Calculated properties

With DFT-r2SCAN, we obtain for the (0001) surface of Rb4Bi5Te10 (R-3m) a work function φ of 5.94 eV. With DFT-r2SCAN, we obtain for Ag₂CaLu(110) surface (Fm3̄m) a work function φ of 3.15 eV. Calculations on the (0001) surface of LaRu2 (P63/mmc) with DFT-PBE yield a work function φ of 2.41 eV. With DFT-PBE, we obtain for BaBe₂Ge₂(112) surface (I4/mmm) a work function φ of 3.38 eV. Calculations on BaSe₃Ta(112̄0) surface (P6₃/mmc) with DFT-PBE yield a work function φ of 3.91 eV. With DFT-r2SCAN, we obtain for As₆Co₄Rb₃W₂(001) surface (I4/mmm) a work function φ of 1.53 eV. With DFT-r2SCAN, we obtain for BC₂Sc₂(110) surface (I4/mmm) a work function φ of 3.22 eV. Calculations on DyPPt(112̄2) surface (P6̄m2) with DFT-r2SCAN yield a work function φ of 3.86 eV. Calculations on LaN₂Th(101̄7) surface (R3̄m) with DFT-PBE yield a work function φ of 2.09 eV. Calculations on As₄TiW₄(310) surface (I4/m) with DFT-r2SCAN yield a work function φ of 4.54 eV. With DFT-PBE, we obtain for Ce₂Os(103) surface (I4/mmm) a work function φ of 2.58 eV. With DFT-r2SCAN, we obtain for AuN₂Zr₃(010) surface (Cmcm) a work function φ of 4.52 eV. With DFT-PBE, we obtain for AsSTi(011) surface (Immm) a work function φ of 4.93 eV. Calculations on B₂Co₂Y(001) surface (I4/mmm) (different cut, spin-unpolarized) with r2SCAN+rVV10 yield a work function φ of 2.39 eV. Calculations on BaIr₂Sn₂(101) surface (P4/nmm) with DFT-PBE yield a work function φ of 2.95 eV. Calculations on BaIrSi(001) surface (P4/nmm) with DFT-PBE yield a work function φ of 2.24 eV.